GaRu₅Mo₂B₂ (P4/mbm, no. 127)
functional: r2SCAN
L* (CIELAB colour): 80
CIE 1976 a* coordinate: 2
CIELAB b* (+ yellow, − blue): 0.00
C* value in CIELAB color space: 2